## Al₂MgCS₂ [No. 164]
DFT (PBE) results
density: 2.68 g/cm^3
energy relative to competing phases: 272 meV atom⁻¹
E_coh: 4.28 eV/atom

## Cs2Ag2BeP2 [C2/m]
DD-r2SCANH with spin-orbit coupling results
calculated band gap: 3.3 eV

## PaLuRa₂O₆ [No. 12]
r2SCAN meta-GGA results
net magnetization: 0.0 Bohr magnetons per atom

## Ta₂O₃Cl₄ [No. 12]
r2SCAN meta-GGA results
cell volume per atom: 22 Å³ per atom

## Rb3PbSc2O4 [P1]
r2SCAN+rVV10 results
enthalpy of formation: -2.4 eV/atom

## MgTiNbB6 [P-6m2]
r2SCAN meta-GGA results
incompressibility: 236 GPa

## SrCs₄Cl₆ [No. 167], compare: mixture
DFT-LDA results
volume in the local-density approximation: 34.24 Å³ per atom
energy of formation ΔE_f (DFT-LDA): -2.326 eV/atom

## NaAlP2 [I-4m2]
r2SCANh results
enthalpy of formation: -0.4 eV/atom